## Sb₂SSeTe [R3m], isolated sheet, 3L
HSE06@PBE results
calculated Eg^dir: 0.610 eV

## Rh₂S₃, slab model of the (0001) surface, thickness ≈ 8 Å, In substituted for the outermost Rh
HSE06@PBE results
calculated Eg^dir: 2.058 eV

## WSeTe [P3̄m1], isolated sheet, 1 ML
rVV10 results
calculated Eg^dir: 1.307 eV

## ZnS, (10-10) film, about 10 Å thick
HSE06@PBE results
calculated Eg^dir: 3.349 eV